According to DFT-PBE, GaAl2As3 in Imm2 has an incompressibility of 65 GPa.
According to r²SCAN+D3(BJ), a Ba$_{2}$Ag$_{2}$PBi(11$\bar{2}$0) slab in #187 (7.1 Å slab) has an ionization potential (IP) of 3.70 eV.